Calculated properties

Within r2SCAN, Ga$_2$AlP$_3$ (space group P3m1) is found to have a shear modulus of 56 GPa and a modulus of elasticity in tension of 138 GPa.
Within r2SCAN, the (10-11) surface of Ho2ScOs7B2 (space group R3m) is found to have a surface energy per unit area of 2.45 J/m².
W$_7$As$_2$ (space group I4/mmm) was studied in r2SCAN, where its shear modulus equals 54 GPa and its modulus of elasticity in tension equals 136 GPa.
Within band alignment in G0W0 (on r2SCAN's bands), the (110) surface of NaAlTe2 (space group I4/mcm) (remark: about 1.7 eV more on a face of like energy) is found to have a quasiparticle ionisation energy (IE) from G_0W_0 of 4.97 eV and an electron affinity χ of the lowest-energy surface from G_0W_0 of 2.33 eV.
The (011) surface of Pd3SnGe2 (space group Pnma) (slab: large) was studied in RPBE, where its adsorption energy of atomic hydrogen at the GGA-RPBE level equals 0.02 eV, its RPBE adsorption energy of CO equals -0.44 eV and its difference in adsorption energy (H minus CO) calculated with the RPBE functional equals 0.46 eV.
Within r2SCAN, Zr$_3$Pt$_2$CuIn$_2$Sb (space group I$\bar{4}$m2) is found to have a cell volume per atom of 21.1 Å³/atom.
Within r2SCAN+rVV10, CuHg2InSe4 (space group Cm) is found to have a formation enthalpy of -0.36 eV per atom.
Within r2SCAN, KGeTaO5 (space group P21/c) is found to have a D$_{calc}$ of 5.02 g/cm3, a formation energy with respect to competing phases of -3 meV atom⁻¹ and a cohesive energy of the solid of 5.88 eV per atom.
Within r2SCAN, Ta$_7$N$_9$ (space group P321) is found to have an incompressibility of 303 GPa.
Within r2SCAN+rVV10, RbGaC$_9$Te$_2$ (space group C2/m) is found to have a D$_{calc}$ of 3.66 g/cm3, a formation energy with respect to competing phases of 47 meV atom⁻¹, a cohesive energy of the solid of 6.23 eV per atom and a DOS(E$_F$) of 0.02 per eV per atom.
Cs$_2$GeSe$_3$ (space group Cmce) was studied in r2SCAN+rVV10, where its cell volume per atom equals 42.5 Å³/atom.
Within r2SCAN, W$_3$Al (space group P4/mmm) is found to have a formation enthalpy of 0.13 eV per atom.
Mo$_6$ZnGa$_3$N$_2$ (space group R32) was studied in r2SCAN, where its formation enthalpy equals -0.20 eV per atom.
Within PBEsol, a V$_{\mathrm{N}}$[0] center in NaYZr$_2$N$_4$ (space group R$\bar{3}$m) (N-rich chemical potentials) is found to have a defect formation energy of 3.15 eV.
Within r2SCAN, Ni$_3$CuZn$_4$ (space group P4/mmm) is found to have an incompressibility of 159 GPa.
Within r2SCAN+rVV10, ordered AlGe$_{0.75}$Si$_{0.25}$SbO$_6$ (space group Cmm2) is found to have a total magnetic moment per atom of 0.00 μ_B/atom.